According to PBEsol, Ta4Ag7PdCu4 (space group No. 107) has a density of states within about 0.4 eV of the Fermi level of 0.508 states/eV per atom.
At the r²SCAN level, Ta6WC7 (space group No. 12) shows a density of states within about 0.4 eV of the Fermi level of 0.332 states/eV per atom.
According to r²SCAN, Nb3S4 (space group No. 164) has a density of states within about 0.4 eV of the Fermi level of 0.297 states/eV per atom.
According to HSEsol, a Mo substitutional on Zr (site 3 of 7) in Zr7TaC4N4 (space group No. 6) (site fraction 1/21) has a density of states within about 0.4 eV of the Fermi level of 0.231 states/eV per atom.